DFT results

r2SCAN+rVV10 run on PbCo2Mn (Fm-3m, No. 225) finished: magnetic moment = 1.4 μB/atom
DFT (LDA) run on Zn3Pd4Mn (Pmmm, No. 47) (remark: doubtful: it includes the strain energy of another functional's geometry) finished: ΔH_f = -0.4 eV per atom
HSE06@PBE run on ordered PbS0.5Te0.375Se0.125, sheet (remark: doubtful) finished: ionization energy = 4.5 eV
HISS+SOC run on BaScTe3 (C2/m) finished: average electron effective mass = 0.52 m_e
HSE12s run on TaNb7AsP7 (P2), neutral Nb vacancy (site 3 of 5), 32-atom cell finished: density of states within about 0.4 eV of the Fermi energy = 0.325 states/eV per atom
DFT (PBEsol) run on Ca2Au4AgGa3 (P-4m2), neutral Ga vacancy (8-fold site), 30-atom cell, from the pure elements finished: formation enthalpy = 1.4 eV
r2SCAN+SOC run on Sr4Pd4Au4As4BiSb3 (I4mm) finished: density of states within about 0.4 eV of the Fermi energy = 0.400 states/eV per atom
optB88-vdW run on V2Ti2Ta3C7 (R-3m, No. 166), Ge_{C} defect (next to 3 Ta and 3 Ti), with 14.3% germanium finished: density of states within about 0.4 eV of the Fermi energy = 0.434 states/eV per atom
hybrid DFT (HSE06) run on Al3PtIr14 (Pm, No. 6), two dopants in close proximity (remark: doubtful: it includes the strain energy of another functional's geometry) finished: E(pair) − E(isolated defects) = 0.114 eV
DFT (PBEsol) run on Ti3Ta5C8 (C2/m, No. 12), neutral V_{C} defect (site 2 of 3), 32 atoms per supercell finished: density of states within about 0.4 eV of the Fermi energy = 0.301 states/eV per atom
DFT (r2SCAN) run on rock-salt CdO(001) surface, film thickness 7.1 Å finished: ionization energy = 5.0 eV
DFT (r2SCAN) run on RuAgF6 (P-31c) finished: a = 5.177 Å, c-axis length = 10.13 Å
DFT (r2SCAN) run on Ti2Sr2As2OF2(100) surface (I4/mmm, No. 139), film thickness 6.0 Å finished: surface formation energy = 1.2 J/m^2
PBEsol+D3 run on CdZn2O3 (Cmc21, No. 36) finished: cell volume per atom = 13 A^3/atom
rVV10 run on ordered Hf0.5Zr0.5STe (C2/m, No. 12), sheet, number of layers: 3 finished: E_vac − E_F = 5.1 eV
DFT (r2SCAN) run on SnGa2ZnO6 (P-3m1, No. 164), neutral Sn_{Zn} defect, 40-atom supercell, elemental reference states (remark: doubtful: two programs disagree under PBEsol) finished: formation enthalpy = 0.1 eV
hybrid DFT (HSE06) run on Pt3Pd3Cr2 (Fmmm, No. 69) finished: magnetic moment = 0.8 μB/atom
EAM (force field) run on CuAu3Mg4 (R-3m, No. 166) finished: cell volume per atom = 19 A^3/atom
AM05 run on Cr2SnTe4 (I41/amd, No. 141), neutral Te_{Cr} defect, 28-atom supercell, elemental reference states (remark: doubtful: it includes the strain energy of another functional's geometry) finished: formation enthalpy = 0.7 eV
PET-MAD-S 1.6 (machine-learned potential) run on FeSi2(001) surface (P4/mmm, No. 123), film thickness 5.1 Å finished: surface formation energy = 2.0 J/m^2
DFT (PBEsol) run on BaMg2S3 (Immm), neutral Ba vacancy, 30-atom cell, from the pure elements (remark: doubtful) finished: formation enthalpy = 7.0 eV
DFT (PBEsol) run on Al4RuCo2Pt (I4/mmm, No. 139) finished: cell volume per atom = 13 A^3/atom
optB86b-vdW run on Ta7Ir (Pm-3), neutral O interstitial, 32-atom cell finished: density of states within about 0.4 eV of the Fermi energy = 0.824 states/eV per atom
PET-OMat-S+D3(BJ) (machine-learned potential) run on Zn2CdRb2S4 (C2/m, No. 12) finished: K_0 = 35 GPa